formula & symmetry & theory & result \\
\hline
cubic Li2TlAl & F-43m, #216 & r2SCAN & density 5.67 g/cm^3; E_hull (compound itself excluded from the hull) 43 meV/atom; cohesive energy 2.39 eV atom⁻¹; DOS at E_F 0.12 per eV per atom \\
Ag2BeSiSe4 & I-4 & r2SCAN & density 5.29 g/cm^3; E_hull (compound itself excluded from the hull) 15 meV/atom; cohesive energy 3.52 eV atom⁻¹ \\
monoclinic Ca2SnGeTe4 & Pm, #6 & r²SCAN+rVV10 & density 5.19 g/cm^3; E_hull (compound itself excluded from the hull) 29 meV/atom; cohesive energy 3.77 eV atom⁻¹ \\
hexagonal Hf7Ni3 & P63mc, #186 & r2SCAN & density 12.52 g/cm^3; E_hull (compound itself excluded from the hull) 18 meV/atom; cohesive energy 6.13 eV atom⁻¹; DOS at E_F 0.97 per eV per atom \\